DFT results

amorphous phase of La₂Hf₂O₇, over 5 supercells of 110 atoms each by PBE0-D3(BJ) on r2SCAN+rVV10 geometries (remark: a learned potential made the glass) -> theoretical median HOMO–LUMO gap at the Γ point, tail states included 5.96 eV